First-principles data

| compound | space group | case | theory | remark | result |
|---|---|---|---|---|---|
| AlH3Cl on Mo(110) | - | - | rev-vdW-DF2 | a bond is so stretched that an adsorbate may be little more than its pieces; some starts fell apart, so it may be short-lived | closest Al(ads)–Mo(surf) contact 2.69 angstrom; closest H(ads)–Mo(surf) contact 1.83 angstrom; d_Al–Cl of the adsorbed species 2.11 angstrom; d_Al–H of the adsorbed species 1.84 angstrom |
| a Ge dangling bond (backed by three Ge) near the interface of Al2O3 on Ge(001) | - | 0.7 Å into the Ge from interface 1, the upper (001) face of Ge against Al2O3, total charge +1, reaction: among the atoms of Ge-H + H in a bond of the channel, a step that breaks Ge-Ge, Ge-H, Ge-O and Ge-H and forms Ge-Ge, Ge-O and O-H | r2SCAN meta-GGA | one path at one site in one model; the start is hardly a minimum; not checked against measurements | energy change of the reaction (products minus reactants) -1.71 eV |
| SiH4 adsorbed on α-cristobalite SiO2(101) with 4.9 Cl per nm² | - | coverage 0.61 per nm², intact | r²SCAN+rVV10 | not checked against measurements | E_slab+ads − E_slab − E_ads,free -0.22 eV |
| palladium | Fm-3m, no. 225 | H interstitial, lowest-energy site, H referenced to gas-phase H2 | RPBE on rescaled r²SCAN geometries | run without spin, though r2SCAN would give the crystal moments | E_sol (no ZPE) 0.05 eV; impurity solution energy after r2SCAN zero-point correction -0.03 eV |
| diamond cubic elemental silicon | Fd-3m, no. 227 | complex formed by a substitutional Al atom and the O interstitial, charge 0, spin 1/2, about Cs symmetry, nucleus: Si with 4 Si at 2.35 to 2.36 Å, 3.64 Å from the atom with the most spin | HSE06 hybrid DFT | this charge is never the stable one; probably depends on the cell's size; sensitive to the k-mesh; the isotropic part lacks core polarization | isotropic hyperfine interaction with the ²⁹Si nucleus -20.4 MHz; anisotropic part b of the silicon-29 hyperfine interaction (where A∥ = a + 2b) -7.40 MHz |
| gas-phase dissociative ionization e⁻ + SiF3(NHtBu) → SiF2(NHtBu) + F⁺ + 2 e⁻ | - | - | PBE0-D3(BJ)//ωB97X-D3(BJ) | not checked against measurements | 0 K thermochemical threshold energy 24.18 eV |
| the gas-phase reaction GaH3(CO) → GaH3 + CO | - | - | a collision-limit estimate on PBE0-D3(BJ) | not checked against measurements | log10(k∞,max/s⁻¹) at 200 °C 11.9; log10(k∞,max/s⁻¹) at 300 °C 12.5; log10(k∞,max/s⁻¹) at 400 °C 13.0 |
| amorphous In-Ga-Zn oxide (In:Ga:Zn = 3:1:2) | - | O atom (bonded to 3 In and 1 Zn at 2.06 to 2.24 Å), defect-free, quenched sample 1 | r2SCAN meta-GGA | such values missed their lab check; a learned potential made the glass; the sign means little, as η is near 1 | ¹⁷O quadrupolar coupling constant C_Q 1.26 MHz; asymmetry ηQ of the quadrupole coupling tensor 0.96 |